Simulation summary

Compound; Space group; Theory; Volume [Å3/atom]
In4Ga3P6Sb; R3m; vdW-DF2; 27.4